[r²SCAN] orthorhombic Au8Zn3Al2 (space group Cmmm, #65): Bader volume averaged over Au sites = 22.1 Å³, Bader volume averaged over Zn sites = 11.4 Å³, Bader volume averaged over Al sites = 6.4 Å³